Cu (space group Fm-3m), W-S pair (W on Cu's site and S on Cu's site), 108-site supercell, 3.96 Å apart, on lattice sites 3.57 Å apart, sharing no host neighbours by RPBE on rescaled r²SCAN geometries (remark: the same calculation in r2SCAN missed its lab check on indium's pairs in Cu and Ag; the interaction reaches far, so further shells and periodic images may matter) -> Eb (positive if bound) -0.087 eV
aluminum (space group #225), pair of substitutional titanium (replacing aluminum) and interstitial hydrogen atoms, 108-atom host supercell by RPBE on rescaled r²SCAN geometries (remark: not checked against measurements; takes r2SCAN's k-mesh correction, which is too large for this functional) -> maximum binding energy among the configurations examined (attraction positive) 0.245 eV
one Au atom on unsupported monolayer h-BN with a four-atom pore (one B and its three neighbours missing) by RPBE on r²SCAN+rVV10 geometries (remark: the same calculation in r2SCAN+rVV10 missed its lab check) -> binding energy at the global-minimum site with respect to the free atom, positive if bound 1.07 eV, ΔETS for atom permeation, referenced to the gas-phase atom -0.68 eV, energy at the most stable site relative to an adatom on the pristine sheet -1.26 eV, saddle-point energy for permeation through the sheet, relative to an adatom on the pristine sheet -0.87 eV
Ag adatom on a free-standing 1H-MoS2 monolayer with two neighbouring V_S2 column vacancies, top and bottom S missing in each by HSE06+rVV10 on r²SCAN+rVV10 geometries (remark: the same calculation in r2SCAN+rVV10 missed its lab check; a lower state that displaces an atom of the sheet isn't counted) -> binding energy at the global-minimum site with respect to the free atom, positive if bound 2.99 eV, energy at the most stable site relative to an adatom on the pristine sheet -2.27 eV
lone nickel atom on a free-standing one-layer 1H-MoSe2 membrane with one missing Se atom in the top face by RPBE on r²SCAN+rVV10 geometries (remark: the same calculation in r2SCAN+rVV10 missed its lab check) -> binding energy at the global-minimum site with respect to the free atom, positive if bound 3.63 eV, ΔETS for atom permeation, referenced to the gas-phase atom -0.82 eV, energy at the most stable site relative to an adatom on the pristine sheet -1.37 eV, saddle-point energy for permeation through the sheet, relative to an adatom on the pristine sheet 1.44 eV
one S atom on free-standing graphene with a divacancy by RPBE-D3(0) on r²SCAN+rVV10 geometries (remark: barely checked against measurements) -> E_ads at the preferred site (vs. isolated atom, > 0 if bound) 5.06 eV
one cadmium atom on free-standing monolayer 1H-MoSe2 with one molybdenum vacancy by HSE06+rVV10 on r²SCAN+rVV10 geometries (remark: the same calculation in r2SCAN+rVV10 missed its lab check) -> binding energy at the global-minimum site with respect to the free atom, positive if bound 2.89 eV, energy at the most stable site relative to an adatom on the pristine sheet -2.62 eV
Cu adatom on a free-standing 1H-WSe2 monolayer with a nearest-neighbour Se divacancy in the top layer by rev-vdW-DF2 on r²SCAN+rVV10 geometries (remark: the same calculation in r2SCAN+rVV10 missed its lab check) -> binding energy at the global-minimum site with respect to the free atom, positive if bound 2.93 eV, ΔETS for atom permeation, referenced to the gas-phase atom 0.09 eV, energy at the most stable site relative to an adatom on the pristine sheet -1.94 eV, saddle-point energy for permeation through the sheet, relative to an adatom on the pristine sheet 1.07 eV
one Ag atom on a free-standing pristine MoSe2 monolayer with the trigonal prismatic 1H structure by rev-vdW-DF2 on r²SCAN+rVV10 geometries (remark: the same calculation in r2SCAN+rVV10 missed its lab check) -> binding energy at the global-minimum site with respect to the free atom, positive if bound 0.69 eV, ΔETS for atom permeation, referenced to the gas-phase atom 3.48 eV
one V atom on free-standing monolayer 1T-HfS2 with two S vacancies, one in each face and as close as they can be by HSE06+rVV10 on r²SCAN+rVV10 geometries (remark: the same calculation in r2SCAN+rVV10 missed its lab check) -> binding energy at the global-minimum site with respect to the free atom, positive if bound 3.62 eV, ΔETS for atom permeation, referenced to the gas-phase atom -1.76 eV, energy at the most stable site relative to an adatom on the pristine sheet -0.66 eV, saddle-point energy for permeation through the sheet, relative to an adatom on the pristine sheet 1.20 eV
one In atom on free-standing monolayer 1H-WSe2 with two neighbouring empty Se columns by rev-vdW-DF2 on r²SCAN+rVV10 geometries (remark: the same calculation in r2SCAN+rVV10 missed its lab check) -> binding energy at the global-minimum site with respect to the free atom, positive if bound 2.36 eV, energy at the most stable site relative to an adatom on the pristine sheet -1.65 eV
one copper atom on an unsupported 1H-MoS2 monolayer with a pair of sulfur vacancies stacked directly above one another in the two faces by RPBE on r²SCAN+rVV10 geometries (remark: the same calculation in r2SCAN+rVV10 missed its lab check) -> binding energy at the global-minimum site with respect to the free atom, positive if bound 2.08 eV, ΔETS for atom permeation, referenced to the gas-phase atom 1.33 eV, energy at the most stable site relative to an adatom on the pristine sheet -1.31 eV, saddle-point energy for permeation through the sheet, relative to an adatom on the pristine sheet 2.10 eV
isolated Au atom on free-standing monolayer 1H-MoS2 stretched biaxially by 2%, with two closest-spaced S vacancies on opposite faces by rev-vdW-DF2 on r²SCAN+rVV10 geometries (remark: the same calculation in r2SCAN+rVV10 missed its lab check) -> binding energy at the global-minimum site with respect to the free atom, positive if bound 3.02 eV, energy at the most stable site relative to an adatom on the pristine sheet -2.11 eV
single Bi atom on a suspended 1T-PtSe2 monolayer containing a single Pt vacancy by r²SCAN+rVV10 (remark: this method missed its lab check; a much deeper state that heals the lattice may be missing) -> binding energy at the global-minimum site with respect to the free atom, positive if bound 3.41 eV, ΔE at the most stable site vs. bulk Bi -0.86 eV, energy at the most stable site relative to an adatom on the pristine sheet -2.63 eV
individual O atom on a suspended, defect-free single-layer h-BN membrane by RPBE-D3(0) on r²SCAN+rVV10 geometries (remark: barely checked against measurements) -> E_ads at the preferred site (vs. isolated atom, > 0 if bound) 1.60 eV, energy relative to ½ O2 (at its deepest site) 1.28 eV
free-standing pristine h-BN monolayer with one Cr adatom by HSE06+rVV10 on r²SCAN+rVV10 geometries (remark: the same calculation in r2SCAN+rVV10 missed its lab check) -> binding energy at the global-minimum site with respect to the free atom, positive if bound 0.19 eV, ΔETS for atom permeation, referenced to the gas-phase atom 6.37 eV
one Fe atom on suspended single-layer h-BN with a 21.8° tilt GB made of 5-7 rings, N-N bonded by r²SCAN+rVV10 (remark: this method missed its lab check) -> binding energy at the global-minimum site with respect to the free atom, positive if bound 1.62 eV, ΔETS for atom permeation, referenced to the gas-phase atom 0.28 eV, ΔE at the most stable site vs. bulk Fe 3.26 eV, energy of the penetration transition state referenced to bulk Fe 5.17 eV, energy at the most stable site relative to an adatom on the pristine sheet -1.23 eV, saddle-point energy for permeation through the sheet, relative to an adatom on the pristine sheet 0.68 eV
single silver adatom on suspended monolayer GaS without defects by HSE06+rVV10 on r²SCAN+rVV10 geometries (remark: the same calculation in r2SCAN+rVV10 missed its lab check) -> binding energy at the global-minimum site with respect to the free atom, positive if bound 0.39 eV, ΔETS for atom permeation, referenced to the gas-phase atom 0.81 eV
single V atom on freestanding 1T-HfSe2 monolayer with two Se vacancies at nearest sites on opposite faces by rev-vdW-DF2 on r²SCAN+rVV10 geometries (remark: the same calculation in r2SCAN+rVV10 missed its lab check; the empty opening is metastable) -> binding energy at the global-minimum site with respect to the free atom, positive if bound 3.91 eV, energy at the most stable site relative to an adatom on the pristine sheet -0.32 eV
1T-HfS2 monolayer, free-standing, with one top-side S point vacancy and one Mg atom by rev-vdW-DF2 on r²SCAN+rVV10 geometries (remark: the same calculation in r2SCAN+rVV10 missed its lab check) -> binding energy at the global-minimum site with respect to the free atom, positive if bound 1.44 eV, energy at the most stable site relative to an adatom on the pristine sheet -0.16 eV
Au single atom on defective free-standing 1H-MoSe2 monolayer with a four-atom vacancy (1 Mo + 3 neighbouring Se) cut from the upper side by RPBE on r²SCAN+rVV10 geometries (remark: the same calculation in r2SCAN+rVV10 missed its lab check) -> binding energy at the global-minimum site with respect to the free atom, positive if bound 2.42 eV, ΔETS for atom permeation, referenced to the gas-phase atom -1.90 eV, energy at the most stable site relative to an adatom on the pristine sheet -2.10 eV, saddle-point energy for permeation through the sheet, relative to an adatom on the pristine sheet -1.57 eV
Pt adatom on a free-standing 1H-WSe2 monolayer with a nearest-neighbour Se divacancy in the top layer by RPBE on r²SCAN+rVV10 geometries (remark: the same calculation in r2SCAN+rVV10 missed its lab check) -> binding energy at the global-minimum site with respect to the free atom, positive if bound 4.85 eV, energy at the most stable site relative to an adatom on the pristine sheet -3.11 eV
single Ta atom on freestanding 1T-TiS2 monolayer with two S vacancies at nearest sites on opposite faces by r²SCAN+rVV10 (remark: this method missed its lab check; includes a lasting relaxation of the sheet; the empty opening is metastable; a lower state that displaces an atom of the sheet isn't counted) -> binding energy at the global-minimum site with respect to the free atom, positive if bound 6.98 eV, ΔE at the most stable site vs. bulk Ta 1.33 eV, energy at the most stable site relative to an adatom on the pristine sheet -0.47 eV
Mo single atom on pristine 1T-phase SnS2 monolayer, free-standing by rev-vdW-DF2 on r²SCAN+rVV10 geometries (remark: the same calculation in r2SCAN+rVV10 missed its lab check; may not be converged) -> binding energy at the global-minimum site with respect to the free atom, positive if bound 6.99 eV, ΔETS for atom permeation, referenced to the gas-phase atom -3.76 eV